First-principles data

We ran r2SCAN with HSE06 band edges on substitutional W on the Al site in zinc-blende AlAs (#216) (optimal growth conditions for doping, W at 0 eV and Al at -1.09 eV on a chemical-potential scale where the pure elements are 0) (remark: not checked against measurements) and found that its formation energy E_f of the defect with charge +3 for a Fermi level at the top of the valence band is 2.13 eV, its formation energy E_f of the defect with charge +2 for a Fermi level at the top of the valence band is 1.74 eV, its formation energy E_f of the defect with charge +1 for a Fermi level at the top of the valence band is 1.69 eV, its formation energy E_f of the defect with charge 0 for a Fermi level at the top of the valence band is 3.17 eV, its formation energy E_f of the defect with charge -1 for a Fermi level at the top of the valence band is 5.23 eV and its ΔHf (EF = E_VBM + Eg/2) is 2.73 eV.

When one CO2 molecule in amorphous SiO2 network (bottleneck of one cell, ring = 9 Si + 9 O, d(bottleneck center–nearest atom) = 2.2 Å in the unperturbed host, guest–host d_min = 2.49 Å for C···O) is calculated with transition-state theory on r2SCAN+rVV10 (remark: not checked against measurements; a learned potential made the glass; may hold only below about 10^4 Pa; uncertain by an order of magnitude or more; a real film may be far more permeable), the log10 of that cell's dilute-gas permeability in mol/(m s Pa) at 25 °C is -24.6.

We ran r2SCAN ΔSCF on an In atom (neighbours O at 2.10, 2.19, 2.28, 2.32 and 2.42 Å; H at 1.77 Å; nearest metal Ga at 3.10 Å; 1.77 Å from the defect) at interstitial H (charge -1; as H on metal; nearest metals In at 1.8 Å, In at 2.2 Å, Zn at 2.4 Å, In at 2.5 Å and In at 3.1 Å) in amorphous In-Ga-Zn oxide (In:Ga:Zn = 4:2:3) (remark: not checked against measurements; a learned potential made the glass; usually not the lowest form at this charge; without the cell's charged background, about 0.2 eV higher per unit of positive charge) and found that its In 3d XPS binding energy shift vs. the mean over In atoms in the defect-free film is 0.19 eV.

We ran optB88-vdW//rev-vdW-DF2 on the elementary step cyclo[CCH(O)CH2CH2CHCHCH2CH2]* + O* -> cyclo[CCH(O)CH2CH2CCHCH2CH2]* + OH* on the Ir(111) surface (remark: the same calculation in rev-vdW-DF2 missed its lab check) and found that its E_act vs. separately adsorbed reactants is 1.38 eV.

When the gas-phase dissociation Ru(allyl)(CO)2 → Ru(allyl)(CO) + CO is calculated with ωB97M-V//ωB97X-D3(BJ) (remark: not checked against measurements), the bond dissociation energy (BDE) at 0 K is 1.90 eV.

We ran CCSD(T)//ωB97X-D3(BJ) on the gas-phase protolysis IrH(CO)4 + HCOOH → Ir(HCOO)(CO)4 + H2 (remark: the same calculation in ωB97M-V missed its lab check on transition metals' reaction enthalpies) and found that its enthalpy change from reactants to products at 298 K is 55.7 kJ/mol.

We ran GGA-PBEsol on Cu2 Ga1 Sr1 (#166) (remark: not checked against measurements) and found that its specific Sharvin conductance, (0001) plane is 0.282 ×10¹⁵ S/m², its specific Sharvin conductance, (10-10) plane is 0.737 ×10¹⁵ S/m², its specific Sharvin conductance, (11-20) plane is 0.723 ×10¹⁵ S/m², its specific Sharvin conductance, (10-11) plane is 0.725 ×10¹⁵ S/m² and its ⟨G/A⟩ in the ballistic limit, averaged over all plane normals is 0.623 ×10¹⁵ S/m².

When the gas-phase reaction InMe(OMe)2 → InMe(OMe) + OMe is calculated with a collision-limit estimate on ωB97M-V//PBE0-D3(BJ) (remark: not checked against measurements), the upper bound on log10(k∞/s⁻¹) at 200 °C is -14.2, the upper bound on log10(k∞/s⁻¹) at 300 °C is -8.5 and the upper bound on log10(k∞/s⁻¹) at 400 °C is -4.4.

We ran B2GP-PLYP-D3(BJ)//ωB97X-D3(BJ) on RuF(NH2)⁺ formation from gas-phase RuF2(NH2) (e⁻ + RuF2(NH2) → RuF(NH2)⁺ + F + 2e⁻) (remark: not checked against measurements; a ground state's spin is unsure; spin-contaminated) and found that its 0 K thermochemical threshold energy is 12.80 eV.

When the ligand transfer F* + AlCl(CH3)2 → Cl* + AlF(CH3)2, which hands Cl to a top Hf atom (originally bonded to 5 F and 1 O) on amorphous HfO2 surface with an F coverage of 6.7 nm⁻² (1.19 nm² surface cell) is calculated with transition-state theory on ωB97M-V//r2SCAN+rVV10 (remark: r2SCAN+rVV10 missed its lab check on barriers; a higher saddle may lie on the way; a lower path may exist; one patch of a glass that a learned potential made; the barrier may be largely the molecule's release from another site; the products lie above the transition state; the surface is metastable, as it has a lower form), the log10 k_ads→TS (s⁻¹) at 150 °C, adsorbed state as reactant is 4.4, the log10 k_ads→TS (s⁻¹) at 250 °C, adsorbed state as reactant is 5.9 and the log10 k_ads→TS (s⁻¹) at 350 °C, adsorbed state as reactant is 6.9.

We ran harmonic transition-state theory on optB88-vdW//rev-vdW-DF2 on the surface reaction Ru(C2H5)Cl(CO)3(ads) + H(ads) → RuCl(CO)3(ads) + C2H6(ads) on Ru(0001) (remark: the same calculation in rev-vdW-DF2 missed its lab check on barriers) and found that its lg(k_rev/s⁻¹) at 300 °C, site-normalised, unit coverages is -1.8.

When AuCu3-type YPt3 (r2SCAN-optimized geometry) is calculated with HSE06 hybrid DFT, the average Fermi velocity is 6.92 ×10⁵ m/s.

When a lone Al adatom at a B-type step edge on the Al(111) surface is calculated with transition-state theory on RPBE with r2SCAN+rVV10's prefactor (remark: the same calculation in r2SCAN+rVV10 missed its lab check on barriers), the interlayer mass-transport rate per path, hopping mechanism, downward, at 25 °C is 3.3e+10 s⁻¹ and the interlayer mass-transport rate per path, hopping mechanism, downward, at 100 °C is 7.7e+10 s⁻¹.

We ran transition-state theory on ωB97M-V//r2SCAN+rVV10 on the reaction O-H* + AlMe2(OiPr) → O-AlMe2* + iPrOH (AlMe2(OiPr) = isopropoxodimethylaluminium) at a full inhibitor layer of acetylacetone (enol) (bound by Hacac + OH* → C5H7O2* + H2O; 3.6 per nm²) on amorphous Al2O3 film surface with an areal OH density of 7.2/nm² (10 Pa gas pressure, 1.11 nm² cell) (remark: not checked against measurements; one patch of a glass that a learned potential made; the slab has a lower form; with estimated vibrations) and found that its log10(net TOF / s⁻¹) at 150 °C, without competing reactions is -12.4, its log10(net TOF / s⁻¹) at 250 °C, without competing reactions is -8.7 and its log10(net TOF / s⁻¹) at 350 °C, without competing reactions is -7.7.

We ran r2SCAN+rVV10//rev-vdW-DF2 on SiO(ads) on PtSi(011) (b < a < c setting) with outermost Si layer (remark: the same calculation in rev-vdW-DF2 missed its lab check on binding energies) and found that its ΔG_ads (harmonic approximation, 200 °C, 10 Pa) is -1.75 eV, its ΔG_ads (harmonic approximation, 300 °C, 10 Pa) is -1.50 eV and its ΔG_ads (harmonic approximation, 400 °C, 10 Pa) is -1.25 eV.

We ran ωB97M(2) with measured sublimation enthalpies on the heterogeneous reaction RhH(PF3)4(gas) + 2 O2(gas) → Rh(solid) + 4 POF3(gas) + 1/2 H2(gas) (remark: the same calculation in ωB97M-V missed its lab check) and found that its heat of reaction at 298 K (ΔH) is -9.71 eV.